First-principles data

Crystal	Space group	Method	Calculated band gap Eg [eV]
Ag2HgSiSTe3	Cm	HSE06	1.14